First-principles data

At the SevenNet-0 (machine-learned potential) level, a (10-10)-oriented surface of FeTaGe [No. 189] (16.1-Å-thick slab) shows a surface energy of 2.22 J/m².
At the PET-OMat-S+D3(BJ) (machine-learned potential) level, a (10-11)-oriented surface of Bi2BaLi4 [No. 166] (12.4-Å-thick slab) shows a surface energy of 0.61 J/m².
At the HSE06 level, a (100)-oriented surface of AlIn4P4Sb [No. 119] (8.4-Å-thick slab) (remark: doubtful: it includes the strain energy of another functional's geometry) shows a surface energy of 0.60 J/m².
At the SOGGA level, the (110) surface of La2YNi [P4mm] (9.8 Å film) (remark: doubtful: it includes the strain energy of another functional's geometry) shows a surface energy of 0.89 J/m².
At the HSE06 level, the (111) surface of vacancy-ordered double perovskite Cs2HfBr6 [Fm-3m] (18.7 Å film) shows a surface energy of 0.05 J/m².
At the PBEsol level, a (11-20)-oriented surface of MnTlSbI6 [No. 149] (15.0-Å-thick slab) shows a surface energy of 0.14 J/m².
At the LDA level, the (110) surface of VRh8 [I4/mmm] (11.3 Å film) (remark: doubtful: it includes the strain energy of another functional's geometry) shows a surface energy of 2.86 J/m².
At the BLYP level, a (10-10)-oriented surface of CuK5Sb2 [No. 166] (8.5-Å-thick slab) (remark: doubtful: it includes the strain energy of another functional's geometry) shows a surface energy of 0.36 J/m².
According to PET-OMat-S (machine-learned potential), a (010)-oriented surface of Hg2Cd3S2Te3 [No. 8] (4.4-Å-thick slab) has a surface energy of 0.12 J/m².
At the SevenNet-0 (machine-learned potential) level, the (110) surface of Ta3Mo4Cr [P4/mmm] (11.1 Å film) shows a surface energy of 2.53 J/m².
At the SevenNet-0 (machine-learned potential) level, a (110)-oriented surface of PdAsO4 [No. 109] (9.2-Å-thick slab) shows a surface energy of 0.31 J/m².
At the r²SCAN level, a (010)-oriented surface of In2ZnPdPt2Hf3 [No. 38] (6.4-Å-thick slab) shows a surface energy of 1.77 J/m².
At the WC level, a (10-11)-oriented surface of CrTl2F6 [No. 164] (10.4-Å-thick slab) (remark: doubtful: it includes the strain energy of another functional's geometry) shows a surface energy of 0.20 J/m².
At the PBEsol level, a (11-20)-oriented surface of PtRu [No. 166] (4.1-Å-thick slab) shows a surface energy of 2.73 J/m².
At the PBEsol level, a (100)-oriented surface of AuRuNb [No. 63] (6.1-Å-thick slab) shows a surface energy of 2.28 J/m².
According to PET-OMat-S (machine-learned potential), a (001)-oriented surface of CoHf3Ge2 [No. 62] (15.4-Å-thick slab) has a surface energy of 1.63 J/m².
At the PBEsol level, a (001)-oriented surface of CdNaAs [No. 62] (16.0-Å-thick slab) shows a surface energy of 0.51 J/m².
At the MEAM (force field) level, a (100)-oriented surface of NiV8 [No. 139] (8.7-Å-thick slab) shows a surface energy of 2.59 J/m².
At the PBEsol level, a (100)-oriented surface of Ag5Zr [No. 12] (13.1-Å-thick slab) shows a surface energy of 1.34 J/m².
At the BEEF-vdW level, a (10-10)-oriented surface of SnHgCa [No. 186] (12.5-Å-thick slab) (remark: doubtful: it includes the strain energy of another functional's geometry) shows a surface energy of 0.74 J/m².
At the PET-OMAD-S (machine-learned potential) level, a (010)-oriented surface of Ga2Zn3Ag3 [No. 12] (8.5-Å-thick slab) shows a surface energy of 1.01 J/m².
According to PBEsol, a (101)-oriented surface of Rh3Si [No. 140] (10.8-Å-thick slab) has a surface energy of 2.29 J/m².
According to r2SCAN+rVV10, a (001)-oriented surface of PdPb2Cl6 [No. 14] (8.1-Å-thick slab) (remark: doubtful: it includes the strain energy of another functional's geometry) has a surface energy of 0.28 J/m².
According to r2SCAN+SOC, a (100)-oriented surface of AlTiZrSc [No. 129] (8.3-Å-thick slab) has a surface energy of 1.62 J/m².